TaNbO4 (space group C2/m) by r2SCAN → Pugh ratio (K/G) 2.94, speed of longitudinal sound waves 6.29 km/s, transverse elastic wave velocity v_t 3.04 km/s, average sound velocity 3.42 km/s, θ_Debye 427 K, minimum lattice thermal conductivity 1.2 W/(m·K)
Ca2 Ir4 Si3 Ti1 (space group #115) by r2SCAN → number of 3d electrons per titanium atom in filled states 2.8, normalized first moment of the occupied Ti 3d projected density of states about E_F -2.64 eV, number of 5d electrons per iridium atom in filled states 8.2, normalized first moment of the occupied Ir 5d projected density of states about E_F -3.39 eV, number of 3p electrons per silicon atom in filled states 3.0, normalized first moment of the occupied Si 3p projected density of states about E_F -4.22 eV
Ge1 Ni1 Sn1 (space group #216) by r2SCAN → number of 3d electrons per nickel atom in filled states 8.9, normalized first moment of the occupied Ni 3d projected density of states about E_F -2.41 eV, number of 5s electrons per tin atom in filled states 1.4, normalized first moment of the occupied Sn 5s projected density of states about E_F -7.87 eV, number of 5p electrons per tin atom in filled states 2.5, normalized first moment of the occupied Sn 5p projected density of states about E_F -4.30 eV
K2 Pd3 S4 (space group #70) by r²SCAN + SOC → SOC-induced valence-band spin splitting 0.00 meV, valence-band spin-splitting strength α_v 0.00 eV Å, energy separation of the spin-split conduction bands 0.00 meV, k-linear conduction-band spin-splitting coefficient 0.00 eV Å